SevenNet-l3i5 (machine-learned potential) run on YNi₂Zn [R3̄m, rhombohedral] finished: E_form = -0.4 eV/atom